Relaxed structures from a DFT study of Ni on In's site at the In core of the 30° Shockley partial in InP (F-43m)

They can include metastable forms and reference structures, such as a clean host or a free molecule. Learned potentials proposed many of the starting structures, and made any amorphous part.

The defect in the perfect supercell (In287NiP288, net moment 3 μB), relaxed in r2SCAN:
576
Lattice="21.7031 -20.4618 0 21.7031 20.4618 0 0 0 16.707" pbc="T T T"
P 21.703 -17.906 -0.001
In 24.115 -17.05 -0.001
P 16.881 -14.5 -0.001
P 24.119 -14.492 -0.001
In 19.292 -13.643 -0.001
In 26.532 -13.637 -0.001
P 12.058 -11.087 0
P 19.295 -11.085 -0.001
In 14.47 -10.233 0
In 21.707 -10.23 0
P 14.47 -7.674 0
P 21.711 -7.671 0
In 9.644 -6.822 0
In 16.882 -6.82 0
In 24.125 -6.82 -0.001
P 9.645 -4.264 0
P 16.88 -4.262 0
P 24.117 -4.262 0
In 4.82 -3.411 0
In 12.056 -3.41 0
In 19.292 -3.407 0
In 26.53 -3.411 -0.001
P 4.822 -0.852 0
P 12.056 -0.851 0
P 26.527 -0.853 0
P 40.99 -0.858 0
P 19.29 -0.848 0.001
In 7.233 0.002 -0.001
In 14.468 0.003 0
In 21.703 0.002 0
In 28.94 -0.003 -0.001
P 7.235 2.561 0
P 14.467 2.562 0
P 21.702 2.56 0.001
P 28.938 2.555 0
In 9.646 3.417 -0.001
In 16.877 3.42 0
In 24.114 3.411 0
In 31.352 3.4 -0.001
In 38.582 3.403 -0.001
P 9.649 5.976 0
P 16.876 5.979 -0.001
P 24.113 5.969 0.001
P 31.351 5.96 0
In 19.289 6.826 0
In 26.525 6.819 0
In 33.761 6.816 0
P 19.287 9.382 0
P 26.524 9.378 0
In 21.698 10.232 0
In 28.937 10.227 0
P 21.692 12.789 -0.001
P 28.934 12.786 0
In 24.106 13.641 0
P 24.111 16.198 0
In 21.698 20.46 -0.001
In 34.975 -6.827 2.015
In 20.498 -17.051 2.088
P 20.501 -14.493 2.088
P 27.733 -14.493 2.088
In 15.676 -13.645 2.087
In 22.913 -13.639 2.087
P 15.677 -11.086 2.088
P 22.916 -11.08 2.087
P 30.146 -11.082 2.087
In 10.852 -10.234 2.089
In 18.088 -10.231 2.088
In 25.329 -10.228 2.086
P 10.85 -7.675 2.089
P 18.09 -7.672 2.088
P 25.345 -7.67 2.081
P 32.562 -7.673 2.08
In 13.263 -6.821 2.089
In 20.503 -6.818 2.088
In 27.764 -6.821 2.074
P 6.026 -4.265 2.088
P 13.262 -4.263 2.089
P 20.498 -4.26 2.089
P 27.741 -4.264 2.084
P 34.969 -4.27 2.08
In 8.438 -3.411 2.088
In 15.674 -3.409 2.089
In 22.911 -3.409 2.088
In 30.154 -3.418 2.082
In 37.376 -3.413 2.086
P 1.202 -0.854 2.087
P 8.439 -0.852 2.088
P 22.909 -0.851 2.089
P 30.148 -0.86 2.084
P 37.378 -0.855 2.087
P 15.673 -0.85 2.089
In 3.614 -0.001 2.088
In 10.85 0.003 2.088
In 18.084 0.006 2.089
In 25.322 0 2.089
In 32.567 -0.03 2.074
In 39.787 -0.001 2.088
P 32.561 2.534 2.081
P 3.616 2.557 2.088
P 10.851 2.561 2.087
P 18.083 2.565 2.089
P 25.32 2.558 2.09
P 39.79 2.557 2.088
In 6.028 3.411 2.088
In 13.262 3.418 2.087
In 20.496 3.414 2.089
In 27.733 3.408 2.088
In 34.968 3.401 2.086
P 13.26 5.977 2.086
P 20.494 5.972 2.089
P 27.731 5.966 2.089
P 34.968 5.961 2.087
In 8.441 6.823 2.088
In 22.906 6.822 2.089
In 30.145 6.815 2.088
In 15.662 6.852 2.074
P 15.652 9.418 2.06
P 22.904 9.38 2.089
P 30.143 9.374 2.089
In 10.854 10.234 2.086
In 18.072 10.241 2.082
In 25.317 10.23 2.089
P 18.041 12.797 2.06
P 25.313 12.788 2.089
In 20.464 13.642 2.074
In 27.726 13.639 2.089
P 20.488 16.198 2.086
In 22.901 17.049 2.087
P 14.455 12.798 4.147
P 21.703 -17.904 4.177
In 24.115 -17.051 4.177
P 16.883 -14.494 4.176
P 24.116 -14.493 4.177
In 19.294 -13.64 4.176
In 26.527 -13.641 4.176
P 12.059 -11.087 4.176
P 19.296 -11.082 4.176
P 26.529 -11.083 4.176
In 14.471 -10.232 4.176
In 21.709 -10.229 4.176
In 28.941 -10.232 4.176
P 14.471 -7.674 4.177
P 21.715 -7.67 4.174
P 28.948 -7.674 4.175
In 9.642 -6.823 4.178
In 16.884 -6.82 4.178
In 24.13 -6.82 4.171
In 31.36 -6.822 4.171
P 9.644 -4.264 4.177
P 16.881 -4.261 4.177
P 24.121 -4.263 4.175
P 31.353 -4.266 4.175
P 38.581 -4.263 4.176
In 4.818 -3.413 4.176
In 12.056 -3.41 4.177
In 19.293 -3.406 4.178
In 26.533 -3.413 4.174
In 33.766 -3.42 4.171
P 4.82 -0.854 4.176
P 12.056 -0.851 4.176
P 26.531 -0.855 4.175
P 33.765 -0.862 4.175
P 40.994 -0.853 4.177
P 19.29 -0.846 4.179
In -0.001 0 4.177
In 7.232 -0.001 4.176
In 14.467 0.005 4.176
In 21.703 0.003 4.178
In 28.944 -0.005 4.174
In 36.175 -0.003 4.176
P 7.233 2.557 4.176
P 14.466 2.563 4.176
P 21.701 2.561 4.179
P 28.941 2.553 4.175
P 36.174 2.555 4.176
In 9.644 3.411 4.176
In 16.874 3.427 4.173
In 24.114 3.411 4.178
In 31.356 3.396 4.171
In 38.585 3.41 4.176
P 9.645 5.968 4.177
P 16.868 5.989 4.167
P 24.112 5.969 4.179
P 31.353 5.956 4.174
In 12.055 6.825 4.176
In 19.284 6.829 4.174
In 26.525 6.819 4.178
In 33.763 6.816 4.176
P 12.056 9.38 4.176
P 19.279 9.387 4.172
P 26.523 9.377 4.178
In 14.464 10.242 4.17
In 21.693 10.235 4.174
In 28.936 10.226 4.178
P 21.679 12.792 4.167
P 28.932 12.785 4.179
In 16.868 13.642 4.17
In 24.097 13.64 4.173
P 24.108 16.198 4.176
In 19.287 17.052 4.176
In 20.498 -17.051 6.265
P 20.499 -14.493 6.265
P 27.732 -14.494 6.265
In 15.677 -13.642 6.265
In 22.911 -13.64 6.265
P 15.678 -11.083 6.265
P 22.912 -11.082 6.265
P 30.144 -11.084 6.265
In 10.852 -10.235 6.265
In 18.09 -10.23 6.265
In 25.324 -10.231 6.265
P 10.851 -7.676 6.265
P 18.094 -7.671 6.265
P 25.329 -7.673 6.265
P 32.558 -7.675 6.265
In 13.263 -6.821 6.265
In 20.509 -6.819 6.265
In 27.742 -6.822 6.265
In 34.967 -6.821 6.265
P 6.023 -4.266 6.265
P 13.262 -4.262 6.265
P 20.501 -4.26 6.265
P 27.737 -4.264 6.265
P 34.969 -4.265 6.265
In 8.436 -3.413 6.265
In 15.674 -3.407 6.265
In 22.915 -3.411 6.265
In 30.149 -3.414 6.265
In 37.379 -3.411 6.265
P 1.204 -0.853 6.265
P 8.437 -0.854 6.265
P 22.912 -0.852 6.265
P 30.148 -0.856 6.265
P 37.379 -0.853 6.265
P 15.673 -0.848 6.265
In 3.616 -0.001 6.265
In 10.849 0 6.265
In 18.082 0.012 6.265
In 25.325 -0.002 6.265
In 32.56 -0.008 6.265
In 39.789 0 6.265
P 32.559 2.55 6.265
P 3.617 2.557 6.265
P 10.849 2.558 6.265
P 18.078 2.574 6.265
P 25.323 2.556 6.265
P 39.79 2.558 6.265
In 6.028 3.41 6.265
In 13.26 3.414 6.265
In 20.493 3.418 6.265
In 27.736 3.406 6.265
In 34.969 3.408 6.265
P 13.26 5.971 6.265
P 20.488 5.976 6.265
P 27.733 5.964 6.265
P 34.969 5.966 6.265
In 8.44 6.821 6.265
In 15.668 6.832 6.265
In 22.902 6.825 6.265
In 30.148 6.81 6.265
P 15.665 9.391 6.265
P 22.898 9.383 6.265
P 30.145 9.37 6.265
In 10.852 10.23 6.265
In 18.078 10.236 6.265
In 25.312 10.231 6.265
P 18.071 12.793 6.265
P 25.303 12.789 6.265
In 20.484 13.643 6.265
In 27.72 13.638 6.265
P 20.493 16.2 6.265
In 22.904 17.051 6.265
P 21.703 -17.904 8.354
In 24.115 -17.051 8.354
P 16.883 -14.494 8.354
P 24.116 -14.493 8.354
In 19.294 -13.64 8.354
In 26.527 -13.641 8.354
P 12.059 -11.087 8.354
P 19.296 -11.082 8.354
P 26.529 -11.083 8.354
In 14.471 -10.232 8.354
In 21.709 -10.229 8.355
In 28.941 -10.232 8.355
P 14.471 -7.674 8.353
P 21.715 -7.671 8.356
P 28.948 -7.674 8.355
In 9.642 -6.823 8.353
In 16.884 -6.82 8.353
In 24.13 -6.82 8.359
In 31.36 -6.822 8.359
P 9.644 -4.264 8.353
P 16.881 -4.261 8.353
P 24.12 -4.263 8.355
P 31.353 -4.266 8.355
P 38.581 -4.262 8.354
In 4.818 -3.413 8.354
In 12.055 -3.41 8.354
In 19.293 -3.406 8.352
In 26.533 -3.413 8.356
In 33.766 -3.42 8.359
P 4.82 -0.854 8.354
P 12.056 -0.851 8.354
P 26.531 -0.855 8.355
P 33.765 -0.862 8.356
P 40.994 -0.852 8.354
P 19.29 -0.846 8.352
In -0.001 0 8.354
In 7.232 -0.001 8.354
In 14.467 0.005 8.354
In 21.703 0.003 8.352
In 28.944 -0.005 8.356
In 36.175 -0.003 8.355
P 7.233 2.557 8.354
P 14.466 2.563 8.355
P 21.701 2.561 8.352
P 28.941 2.553 8.355
P 36.174 2.555 8.354
In 9.644 3.411 8.354
In 16.874 3.427 8.357
In 24.114 3.411 8.352
In 31.356 3.396 8.359
In 38.585 3.41 8.354
P 9.645 5.968 8.354
P 16.868 5.989 8.363
P 24.112 5.969 8.352
P 31.353 5.956 8.356
In 12.055 6.824 8.354
In 19.284 6.829 8.356
In 26.525 6.819 8.352
In 33.763 6.816 8.355
P 12.056 9.38 8.354
P 19.279 9.387 8.358
P 26.523 9.377 8.352
In 14.464 10.242 8.36
In 21.693 10.235 8.356
In 28.936 10.226 8.352
P 14.455 12.798 8.383
P 21.679 12.792 8.363
P 28.932 12.785 8.352
In 16.868 13.642 8.36
In 24.096 13.64 8.358
P 24.108 16.198 8.355
In 19.287 17.052 8.354
In 20.498 -17.051 10.442
P 20.501 -14.493 10.443
P 27.733 -14.493 10.442
In 15.676 -13.645 10.443
In 22.913 -13.639 10.443
P 15.677 -11.086 10.443
P 22.916 -11.08 10.443
P 30.146 -11.082 10.443
In 10.852 -10.234 10.442
In 18.088 -10.231 10.442
In 25.329 -10.228 10.444
P 10.85 -7.675 10.441
P 18.09 -7.673 10.442
P 25.344 -7.67 10.449
In 13.263 -6.821 10.441
In 20.503 -6.819 10.442
P 6.026 -4.265 10.442
P 13.263 -4.263 10.442
P 20.498 -4.26 10.441
P 27.74 -4.264 10.446
In 8.438 -3.411 10.442
In 15.674 -3.409 10.441
In 22.911 -3.409 10.442
In 30.154 -3.418 10.448
In 37.376 -3.413 10.445
P 1.202 -0.854 10.443
P 8.439 -0.852 10.442
P 22.909 -0.851 10.441
P 30.148 -0.86 10.446
P 37.378 -0.855 10.443
P 15.673 -0.85 10.442
In 3.614 -0.001 10.443
In 10.85 0.003 10.442
In 18.084 0.006 10.441
In 25.322 0 10.441
In 39.788 -0.001 10.442
P 32.561 2.534 10.449
P 3.616 2.557 10.443
P 10.851 2.561 10.443
P 18.083 2.565 10.441
P 25.32 2.558 10.441
P 39.79 2.557 10.442
In 6.028 3.411 10.442
In 13.262 3.418 10.443
In 20.496 3.414 10.441
In 27.733 3.408 10.442
In 34.968 3.401 10.444
P 13.26 5.977 10.445
P 20.494 5.972 10.441
P 27.731 5.966 10.441
P 34.968 5.961 10.443
In 8.441 6.823 10.442
In 22.906 6.822 10.441
In 30.145 6.815 10.442
P 22.904 9.38 10.441
P 30.143 9.374 10.441
In 10.854 10.234 10.444
In 18.072 10.241 10.448
In 25.317 10.23 10.441
P 25.313 12.788 10.441
In 27.726 13.639 10.441
P 20.488 16.198 10.445
In 22.901 17.049 10.444
P 32.562 -7.673 10.45
In 27.764 -6.821 10.456
In 34.975 -6.826 10.515
P 34.969 -4.27 10.45
In 32.567 -0.03 10.456
In 15.662 6.852 10.456
P 15.652 9.418 10.47
P 18.041 12.797 10.47
In 20.464 13.642 10.456
P 21.703 -17.905 12.531
In 24.115 -17.05 12.531
P 16.881 -14.5 12.531
P 24.119 -14.492 12.531
In 19.292 -13.643 12.531
In 26.532 -13.637 12.532
P 12.058 -11.087 12.53
P 19.295 -11.085 12.531
P 26.538 -11.078 12.533
In 14.47 -10.233 12.53
In 21.707 -10.23 12.531
In 28.951 -10.223 12.535
P 14.47 -7.674 12.53
P 21.711 -7.671 12.53
P 28.988 -7.667 12.547
In 9.644 -6.822 12.53
In 16.882 -6.82 12.53
In 24.125 -6.82 12.531
P 9.645 -4.264 12.53
P 16.88 -4.262 12.53
P 24.117 -4.262 12.53
P 31.359 -4.27 12.537
P 38.572 -4.269 12.534
In 4.82 -3.411 12.53
In 12.056 -3.41 12.53
In 19.292 -3.407 12.53
In 26.53 -3.411 12.531
P 4.822 -0.852 12.531
P 12.056 -0.851 12.53
P 26.527 -0.853 12.53
P 33.772 -0.902 12.547
P 40.99 -0.858 12.531
P 19.29 -0.848 12.53
In 7.233 0.002 12.531
In 14.468 0.003 12.53
In 21.703 0.002 12.53
In 28.94 -0.003 12.531
In 36.17 -0.015 12.535
P 36.172 2.545 12.533
P 7.235 2.561 12.531
P 14.467 2.562 12.53
P 21.702 2.56 12.53
P 28.938 2.555 12.53
In 9.646 3.417 12.531
In 16.877 3.42 12.53
In 24.114 3.411 12.53
In 31.352 3.4 12.531
In 38.582 3.403 12.532
P 9.649 5.976 12.53
P 16.876 5.979 12.532
P 24.113 5.969 12.53
P 31.351 5.96 12.53
In 12.059 6.833 12.533
In 19.289 6.826 12.53
In 26.525 6.819 12.53
In 33.761 6.816 12.53
P 12.059 9.391 12.534
P 19.287 9.382 12.53
P 26.524 9.378 12.53
In 21.698 10.232 12.53
In 28.937 10.227 12.53
P 21.692 12.789 12.532
P 28.934 12.786 12.53
In 24.105 13.641 12.53
P 24.111 16.198 12.53
In 19.281 17.046 12.534
In 21.698 20.46 12.531
In 31.42 -6.826 12.577
In 33.789 -3.475 12.576
In 14.447 10.306 12.565
In 16.802 13.637 12.564
P 14.342 12.878 12.741
In 20.49 -17.061 14.619
P 20.496 -14.501 14.619
P 27.748 -14.478 14.619
In 15.675 -13.645 14.619
In 22.909 -13.643 14.619
P 15.676 -11.086 14.619
P 22.913 -11.084 14.619
P 30.181 -11.048 14.619
In 10.851 -10.234 14.619
In 18.088 -10.231 14.619
In 25.326 -10.23 14.619
In 32.596 -10.157 14.619
P 10.851 -7.675 14.619
P 18.09 -7.673 14.619
P 25.334 -7.672 14.619
P 32.804 -7.586 14.619
In 13.263 -6.821 14.619
In 20.502 -6.819 14.619
In 27.75 -6.822 14.619
Ni 34.966 -6.82 14.618
P 34.967 -4.527 14.618
P 6.026 -4.264 14.619
P 13.263 -4.263 14.619
P 20.498 -4.26 14.619
P 27.736 -4.264 14.619
In 37.323 -3.474 14.619
In 8.438 -3.411 14.619
In 15.674 -3.409 14.619
In 22.911 -3.409 14.619
In 30.149 -3.415 14.618
P 1.205 -0.851 14.619
P 8.439 -0.852 14.619
P 15.674 -0.85 14.619
P 22.909 -0.851 14.619
P 30.145 -0.856 14.619
P 37.358 -0.9 14.619
In 3.618 0.004 14.619
In 10.851 0.002 14.619
In 18.084 0.006 14.619
In 25.321 0 14.619
In 32.562 -0.017 14.619
In 39.77 -0.027 14.619
P 32.558 2.543 14.619
P 39.781 2.537 14.619
P 3.623 2.564 14.619
P 10.851 2.561 14.619
P 18.083 2.565 14.619
P 25.32 2.558 14.619
In 6.035 3.422 14.619
In 13.262 3.415 14.619
In 20.496 3.413 14.619
In 27.732 3.408 14.619
In 34.967 3.403 14.619
P 13.262 5.974 14.619
P 20.495 5.971 14.619
P 27.731 5.966 14.619
P 34.967 5.962 14.619
In 8.459 6.848 14.619
In 15.669 6.835 14.619
In 22.907 6.822 14.619
In 30.144 6.815 14.619
P 15.668 9.393 14.618
P 22.906 9.379 14.619
P 30.143 9.374 14.619
In 18.08 10.236 14.619
In 25.317 10.23 14.619
P 18.071 12.791 14.619
P 25.314 12.788 14.619
In 20.483 13.642 14.619
In 27.727 13.639 14.619
P 20.493 16.199 14.619
In 22.905 17.052 14.619
P 14.342 12.878 16.495
P 26.538 -11.078 16.705
In 28.951 -10.223 16.702
P 28.988 -7.667 16.69
In 31.42 -6.826 16.661
P 31.359 -4.27 16.7
P 38.572 -4.269 16.703
In 33.79 -3.476 16.661
P 33.772 -0.902 16.69
In 36.17 -0.015 16.702
P 36.172 2.545 16.705
In 12.059 6.833 16.704
P 12.059 9.391 16.703
In 14.447 10.306 16.673
In 16.802 13.637 16.673
In 19.281 17.046 16.704
